Calculated properties

PBEsol run on K2PdBrCl3 (space group Amm2) finished: static permittivity = 5.4
PBE run on NaFeO2 (space group C2/m, #12), barium incorporated on the sodium sublattice (Ba_Na), substituted fraction x = 1/8 finished: lattice constant a = 5.446 Å, lattice constant b = 3.057 Å, lattice constant c = 5.785 Å, mean distance from the doped site to its 6 nearest neighbours = 2.539 Å, change in volume per atom = 5.081 %
PW91 run on hexagonal MoP, (11-20) surface, 4.9 Å thick layer (remark: doubtful: it includes the strain energy of another functional's geometry) finished: surface energy = 2.17 J/m²
HSE03 run on AgLiCl2 (space group R-3m), (10-10) surface, 5.4 Å film finished: ionization potential = 6.81 eV
PBE run on Zr2Ag (space group I4/mmm, #139) (remark: doubtful: it includes the strain energy of another functional's geometry) finished: energy of formation = -0.09 eV per atom
PBE run on NbMoPd2Si2 (space group Pmn2_1, #31), (100) surface, 5.6 Å thick layer finished: surface energy = 2.14 J/m²
PET-OMat-S (machine-learned potential) run on SnC (space group Fm-3m, #225), (001) surface, 9.5 Å thick layer finished: surface energy = 0.68 J/m²
PBE run on KInTe2 (space group I4/mcm, #140), (101) surface, 11.3 Å thick layer finished: surface energy = 0.28 J/m²